Calculated properties

the gas-phase reaction Ti(tBu)(OMe)3 → Ti(OMe)3 + tBu by r2SCAN-D4//PBE0-D3(BJ) => bond dissociation enthalpy, ΔH_298 199.3 kJ/mol
monoclinic HfO2, Ti-for-Hf substitution complexed with a N-for-O substitution (TiHf–NO), ground-state configuration in each charge state by HSE06 (remark: not checked against measurements) => ε(+3/+2) − Ev 1.75 eV, pressure dependence of the (+3/+2) level above EV, d(ET − EV)/dP -19 meV/GPa, pressure coefficient of the depth of the (+3/+2) charge transition level below the conduction band edge 19 meV/GPa
reaction MoCl4(g) + 3/2 Si2H6(g) → MoSi2(s) + SiCl4(g) + 9/2 H2(g) by CCSD(T) with measured sublimation enthalpies and rev-vdW-DF2's formation energy of the solid => reaction enthalpy at 298 K -6.01 eV
clean Ru(0001) surface, bis(cyclopentadienyl)cobalt adsorbed, 10 Pa gas pressure, 1.01 nm² cell by transition-state theory on rev-vdW-DF2//r2SCAN+rVV10 (remark: this method missed its lab check on desorption) => log10 of the equilibrium fractional coverage by the intact molecule at 250 °C, ignoring reactions 0.0
fourth intermediate in the aqueous cleavage of the Ge-O bond of GeF3-OGe(OH)3 (a cluster model of GeO2) by H2O2 (keeping its O-O bond), 3 further explicit waters, etchant at 1 mol/L, associative path; at this point: adduct by ωB97M-V/SMD//B3LYP-D4 => Ge-O Wiberg bond order (bond to the leaving group) 0.41, intrinsic atomic orbital (IAO) charge on the Ge center 1.83 e, IAO atomic charge on the departing O atom -0.78 e
NiSi2 in Fm-3m, cubic, Al-for-Ni substitution (AlNi) by RPBE + defect scattering theory (remark: not checked against measurements; the real crystal may never be dilute in its defects) => specific residual resistivity (dilute limit) 8.61 μΩ cm per at.%
amorphous InGaZnO4, In atom (bonded to 6 O; 3.76 Å from the defect) at interstitial H (charge -1; as a hydroxyl; nearest metals In at 2.6 Å, Zn at 2.6 Å, Ga at 2.7 Å, Ga at 2.8 Å and In at 3.0 Å) by r2SCAN (remark: such values missed their lab check, which had only other elements; a learned potential made the glass; metals trap two of the electrons, and in HSE06 such forms are almost never as stable as charge +1; includes a lasting rearrangement of the glass; the sign means little, as η is near 1) => ¹¹⁵In quadrupolar coupling constant C_Q -134 MHz, EFG asymmetry parameter η 0.90
β-Si3N4(0001) surface with OH and NH densities of 6.0 and 6.0 nm⁻², respectively, reaction O-H* + Ru(tmm)(CO)3 → O-Ru(CO)3(tmm·H)* (Ru(tmm)(CO)3 = tricarbonyl(trimethylenemethane)ruthenium) at a full inhibitor layer of (dimethylamino)trimethylsilane (bound by SiMe3(NMe2) + H* → SiC3H9* + C2H7N; 2.0 per nm²), less one molecule per cell,, 1.50 nm² periodic slab model by r2SCAN+rVV10 (remark: the slab has a lower form) => Bader charge of the reacting O atom at the transition state -1.53 e, Bader charge of the reacting H atom at the transition state 0.22 e, Bader charge of the reacting Ru atom at the transition state 0.98 e, Bader charge of the reacting C atom at the transition state -0.19 e
anatase TiO2 with 1 Pb for Ti and 2 Ta for Ti in 8 formula units, lowest arrangement found, stress-free, space group P2, the ideal anatase cell's axes a ≤ b by r2SCAN+rVV10 (remark: not checked against measurements; functionals disagree on how polar it is; includes local shifts around the defects) => mean polar off-centring of titanium along the a axis 0.006 angstrom, avg. Ti polar shift ∥ b 0.006 angstrom, mean Ti polar displacement ⟨uc⟩ 0.000 angstrom, ionic polarization calculated from formal charges 3.4 μC/cm2
substitutional N on the O site in amorphous In-Ga-O (In:Ga = 3:1), at an O position whose bonds to In were 2.13, 2.21, 2.31 and 2.64 Å long before the defect was created by HSE06 (relaxed in HSE06) (remark: a learned potential made the glass; not checked against measurements, and a related check on crystals missed; one site in one model) => effective U of the defect 0.55 eV
reaction Al(EtCp)I* → Al(EtCp)* + I* on Al/Ir-terminated IrAl(110) by RPBE//rev-vdW-DF2 (remark: the barrier may be far too high, as the path may not begin at the reactant's lowest pose; no saddle, as the path falls straight to the products) => peak energy of the proposed reaction pathway with respect to the adsorbed reactant 0.08 eV
Ni3Si in Pm-3m, cubic, Ni self-interstitial (Ni_i) by LAK + defect scattering theory (remark: not checked against measurements; may not be converged with the cell's size; a host atom left its site as it relaxed; another form has nearly the same energy) => specific residual resistivity (dilute limit) 46.8 μΩ cm per at.%
Mo in Im-3m, cubic, osmium on a molybdenum site at a coherent twin boundary (CTB) on (112) by r2SCAN (remark: not checked against measurements) => E_seg at the site nearest the fault plane, negative for binding -0.387 eV, minimum segregation energy among sites near the fault, negative if attractive -0.396 eV
MeOH adsorbed on amorphous SiO2 with 4.1 F per nm², adsorbed without dissociation, 0.69/nm² by rev-vdW-DF2//r2SCAN+rVV10 (remark: not checked against measurements; one small patch, and a learned potential made the glass; the surface is metastable, as it has a lower form) => adsorption energy (negative if bound) -0.38 eV
slab model of the orthorhombic Pca21 Hf0.5Zr0.5O2 (001) surface (free-standing, 6 cation layers), c as the polar axis, Hf layers alternating with Zr layers, 26 Å² surface cell with 1 H2O added to each side and 1 H⁺ removed from the positive side and placed on the negative side by HSE06 on r2SCAN+rVV10 geometries (remark: not checked against measurements; sensitive to the arrangement of H; the k-mesh can miss a band edge) => EA (bulk band edge, positive polar face) 1.86 eV, electron affinity (EA) based on the bulk conduction band edge, on the face with negative polarisation charge 0.74 eV
interstitial carbon near the interfaces of SiO2 on the polar basal faces of 4H-SiC, 6.8 Å into the 4H-SiC from interface 1, the Si face, (0001), of 4H-SiC against SiO2, bonded to 1 C + 2 Si at charge +2, bonded to 1 C + 3 Si at charge -2, Fermi level at the VBM of 4H-SiC, against graphite by r2SCAN (remark: one site in one model; not checked against measurements) => E_f (q = +1) 5.13 eV, E_f (q = 0) 6.42 eV, E_f (q = -1) 8.47 eV, E_f (q = -2) 10.88 eV